HSE predicts that the (110) face of Sc3Se [I-4] (t_film = 7.8 Å) (remark: doubtful: the result may have an error that comes from the set-up or the analysis) has an E_vac − E_F of 2.78 eV.

DFT-LDA predicts that ZrAgPdSn [F-43m] has a DOS within ~0.4 eV of E_F of 0.423 states/eV per atom.

GGA-PBEsol gives the (10-10) face of TiMoN2 [P-3m1] (t_film = 9.8 Å) a surface energy γ of 2.24 J m⁻².

PET-MAD-S 1.6+D3(BJ) (machine-learned potential) predicts that the (100) face of K2Sn3Te5 [C2/m] (t_film = 13.6 Å) has a surface energy γ of 0.24 J m⁻².

r²SCAN gives Ba6Pt2Au [P-31m] a lattice parameter along the a axis of 8.025 Å, a unit-cell edge length c of 7.676 Å, a density of 5.473 g/cm³, an average nearest-neighbour interatomic distance of 3.146 Å and a shortest nearest-neighbor distance of 3.131 Å.

GGA-PBEsol predicts that the (100) face of MgPb4S4Se [Imm2] (t_film = 8.1 Å) has an EA of 3.20 eV.

vdW-DF2 gives MgYNi2Ga2 [P-3m1] a DOS within ~0.2 eV of E_F of 0.635 states/eV per atom.

rVV10 predicts that a (0001) thin film of RhPd (~9 Å slab cut parallel to {0001} of the hexagonal parent structure, with Li occupying the outermost Pd sites) has a DOS within ~0.2 eV of E_F of 1.085 states/eV per atom.